Computed values

With hybrid DFT (HSE06), we obtain for the aluminum–vacancy pair (Vac<sub>Si</sub>–Al<sub>Si</sub>) in Si (charge -1, spin 1, about D3d symmetry, nucleus: Si with 4 Si at 2.35 to 2.36 Å, 3.96 Å from the atom with the most spin, mean of 12 alike) (remark: the ground state is unsure) an atomic spin population (Voronoi partitioning) of 0.019 electrons, an atomic s spin population ρ<sub>s</sub> (PAW sphere) of 0.001 electrons and a local p-channel spin population (PAW-sphere projection) of 0.009 electrons.